Computed values

Compound, Space group, System, Functional, Remark, Result, experimental value
platinum diantimonide, Fm-3m, -, HSEsol, -, theoretical Eg 0.00 eV, "PtSb2 (pyrite, Pa-3): band gap = 0.1 eV (indirect, optical absorption)"
ScLiSTe, R-3m, -, DFT (r2SCAN), -, heat of formation -1.58 eV per atom, -
ordered Zn0.5Mg0.5Se0.25Te0.75, R3m, -, optB86b-vdW, -, electron effective mass 0.12 m₀, -
BaAuZn2Ga, I4mm, -, vdW-DF3-opt1, doubtful: it includes the strain energy of another functional's geometry, heat of formation -0.44 eV per atom, -
Fe3Co4Ge, P4/mmm, -, DFT (r2SCAN), -, net spin moment 1.97 μB/atom, -
Y2Ni2Al, Immm, -, DFT (r2SCAN), without LO-TO splitting, highest Γ-point phonon frequency 298 cm⁻¹, -
AuCrS2, R-3m, ε_biax = +2% in the (10-10) plane, DFT (r2SCAN), -, highest Gamma-point phonon wavenumber of the calculated cell 406.4 cm⁻¹; maximum site-projected spin moment 2.890 μ_B; elastic strain energy 10.77 meV/atom; average in-plane stress (tensile positive) 4.379 GPa, -
MnPtO3, R-3, -, hybrid DFT (HSE06), -, net spin moment 0.00 μB/atom, -
YNi2P2, P-3m1, -, M06-SX, -, D(E) averaged from about 0.2 eV below to about 0.2 eV above EF 0.413 states/eV per atom, -
Pt3TeSSe4, P3m1, ε_biax = +2% in the (0001) plane, rVV10, without LO-TO splitting, highest Γ-point phonon frequency 261 cm⁻¹, -
Al2SSe2, I4_1md, -, MACE-MPA-0 (machine-learned potential), -, heat of formation -0.91 eV per atom, -
MgAg2GeSe4, I-4, -, DFT (r2SCAN), -, electron effective mass 0.14 m₀, -
Cs2CaCdSb2, P-4m2, -, DFT (PBEsol), -, bulk modulus 19 GPa, -
SnAuAgIn, I-4m2, -, hybrid DFT (HSE06), doubtful, average Fermi velocity 11.52 10⁵ m/s, -
NiAs-type barium monoxide, P6_3/mmc, uniaxially strained by +2.4% along [1-100], PET-OMat-S (machine-learned potential), -, elastic strain energy 2.371 meV/atom; uniaxial stress σ (positive in tension) 1.540 GPa, -
BaSrV2O7, C2, -, vdW-DF-C09, -, cell volume per atom 16.6 A^3/atom, -
VSnS2Se2, P-3m1, -1% biaxial strain in the (0001) plane, HSE06+D3(BJ), -, net spin moment 0.17 μB/atom, -
Rb2K3NaO2Te, Pmm2, -, DFT (r2SCAN), doubtful, static relative permittivity 7.0, -
CaRu2Sb2, I4/mmm, using the LaRu2Sb2 cell parameters, HSEsol, -, D(E) averaged from about 0.2 eV below to about 0.2 eV above EF 0.249 states/eV per atom, -
Ta6Cr2MoCo3, Immm, -, r2SCAN+rVV10, -, net spin moment 0.27 μB/atom, -
Al2NP, R3m, -, r2SCAN0, -, cell volume per atom 14.8 A^3/atom, -
SiSeS, P2_1, -, MACE-MPA-0+D3(BJ) (machine-learned potential), -, heat of formation -0.59 eV per atom, -
CuHf2As3, P-4m2, -, PET-OMat-S (machine-learned potential), -, c44 17.18 GPa; Hill-averaged Poisson ratio 0.364; aggregate compressional wave velocity VP 3.945 km/s; transverse acoustic velocity vT in polycrystalline form 1.824 km/s; Debye temperature (elastic) 232.0 K, -
vanadium diboride, P6_3/mmc, -, AM05, -, D(E) averaged from about 0.4 eV below to about 0.4 eV above EF 0.225 states/eV per atom, -